Calculated properties

gaseous Mo(C6H6)(CO), name: (benzene)(carbonyl)molybdenum by ωB97X-D3(BJ) → zero-point energy 3.018 eV
gaseous HfMe(NMe2)2⁺, singlet, cation of: bis(dimethylamido)(methyl)hafnium by ωB97X-D3(BJ) → zero-point energy 5.430 eV
gaseous Ir(Me-amd)(CO)2⁻, doublet, anion of: dicarbonyl(N,N'-dimethylacetamidinato)iridium by ωB97X-D3(BJ) → zero-point energy 3.972 eV
gaseous Cu(OiPr)⁻, doublet, anion of: isopropoxocopper by ωB97X-D3(BJ) → zero-point energy 2.622 eV